LuZn(PO4)(SO4) [I-4m2] by r2SCAN -> net magnetic moment μ 0.00 μB/atom
In6Ga17IrO36 [P1, no. 1] by HSE06 -> net magnetic moment μ 0.00 μB/atom